{"formula": "amorphous Ga-Zn oxide (Ga:Zn = 2:1)", "case": "Ga atom (bonded to 4 O; 3.71 Å from the defect) at an O vacancy (charge +2; the missing O was bonded to 3 Ga; nearest metals Ga at 2.0 Å, Ga at 2.5 Å, Ga at 3.1 Å, Ga at 3.5 Å and Ga at 3.5 Å)", "xc": "r2SCAN", "remark": "such values missed their lab check; a learned potential made the glass; the sign means little, as η is near 1", "NQCC C_Q for Ga-71 [MHz]": 10.6, "quadrupole asymmetry parameter η": 0.95}
{"formula": "amorphous In-Ga mixed oxide with a molar In-to-Ga ratio of 1:5", "case": "Ga atom (with a share of the trapped electrons; neighbours O at 1.93, 1.96 and 2.00 Å; nearest metal Ga at 2.62 Å; 1.3 Å from the defect) at an O vacancy (charge 0; the missing O was bonded to 1 In and 2 Ga; nearest metals Ga at 1.3 Å, Ga at 1.4 Å, In at 2.6 Å, Ga at 3.3 Å and In at 3.7 Å)", "xc": "r2SCAN", "remark": "such values missed their lab check; a learned potential made the glass", "NQCC C_Q for Ga-71 [MHz]": -20.8, "quadrupole asymmetry parameter η": 0.45}